DFT results

Crystal; Method; Remark; n-type Schottky barrier height [eV]; p-type Schottky barrier height [eV]
ErZn12 on Si(110); r2SCAN with HSE06 band edges; "this method failed its lab check; 4f levels left out"; 0.61; 0.51
YGe–AlAs(110) interface; r2SCAN with HSE06 band edges; this method failed its lab check; 0.84; 1.15